* ordered SnS0.25Se0.75 (space group Pm), -1% uniaxial strain parallel to [001]: rev-vdW-DF2 cell parameter a 4.468 Å, lattice parameter b 4.150 Å, unit-cell edge length c 11.47 Å, D_calc 5.808 g/cc, ⟨d_NN⟩ 2.737 Å, shortest center-to-vertex distance in the Sn coordination polyhedron 2.634 Å
* Mg2SnGeO6 (space group R3): DFT (PBEsol) calculated minimum direct band gap 2.739 eV
* PdPt2 (space group Immm), fixed PdNi2 cell: WC electronic DOS in a window of about ±0.2 eV centered on the Fermi energy 1.274 states/eV per atom, average Fermi velocity 4.504 10⁵ m/s
* LuVHg (space group Fmm2), -2% (010) biaxial strain: DFT (PBEsol) maximum site-projected spin moment 2.462 Bohr magnetons, mean in-plane normal stress in the tension-positive convention -4.449 GPa
* CrAsS4, 2D sheet: SCAN (remark: not the ground state) net magnetic moment μ 0.5 μB per atom
* ordered Si2.5Ge0.5N4 (space group Pm), -2.4% uniaxial strain parallel to [010]: DFT (PBEsol) (remark: doubtful) hole effective mass m_h* harmonically averaged over directions 5.896 m₀
* In3Ga2AlP6 (space group P3m1): DFT (PBEsol) average volume per atom 23 Å³ per atom
* ordered ZnSe0.5Te0.5 (space group R3m): r2SCAN meta-GGA cell parameter a 4.171 Å, unit-cell edge length c 20.41 Å, D_calc 5.465 g/cc, ⟨d_NN⟩ 2.504 Å